Computed values

At the DFT (PBEsol) level, Ta3Sb2 (R-3m) (on the lattice of Sc3Sb2) shows a computed E_gap of 0.00 eV.
At the PET-OMat-S (machine-learned potential) level, BIn2P3 (I-4m2, #119) shows a softest optical mode frequency at q = 0 (negative if unstable) of 57.15 cm^-1.